Crystal, Space group, Case, Method, Remark, Result
GeSi, "Pmma, #51", -1% biaxial strain parallel to (001), DFT (PBE), -, theoretical smallest direct gap 0.623 eV
TiTaWAl5, P4/mmm, -, DFT (PBEsol), without LO-TO splitting, highest zone-center phonon frequency 335 cm-1